Simulation summary

| formula | space group | system | theory | remark | r²SCAN co-adsorption energy of adjacent H2O fragments [eV] |
|---|---|---|---|---|---|
| Au3Ti6N4 | R3m | (0001) surface | r2SCAN | on the second side of (0001), O next to Au, H to Au and Ti | 1.23 |
| Hf4TiN5 | R-3m | (10-110) surface | r2SCAN | on (1 0 −1 10), O next to Hf, H to N | -1.18 |
| Mn3N(010) | No. 65 | - | r2SCAN | on (010), next to Mn | -0.69 |
| HfC3(0001) | No. 147 | - | r2SCAN | on (0001), next to C | 1.52 |
| Nb3Bi | P4/nmm | (001) surface | r2SCAN | on (001), O next to Bi, H to Nb | 1.75 |
| Ru3IrZnGa3(11-20) | No. 166 | - | r2SCAN | on the RuIrZnGa side of (11−20), nearest to Ir and Zn | -0.69 |
| Ta4V3B4C4 | Immm | (001) surface | r2SCAN | on (001), O next to Ta, H to C | -0.24 |
| Mg2In12Sn10PTe23 | Imm2 | (103) surface | r2SCAN | on the MgIn9Sn2PTe11 side of (103), O next to In and Mg, H to P | -0.52 |
| LaY2In3O9(11-20) | No. 185 | - | r2SCAN | on (11−20), O next to In, H to O | -1.67 |
| Pt4Cu2ZnAl(011) | No. 65 | - | r2SCAN | on (011), O next to Al and Cu, H to Pt | -0.91 |
| TiNi2Pt10Zn3 | P4/mmm | (101) surface | r2SCAN | on the TiNiPt5Zn side of (101), O next to Ti, H to Pt | -1.64 |
| Cr3O5 | Cmcm | (110) surface | r2SCAN | on (110), O next to Cr, H to O | -0.97 |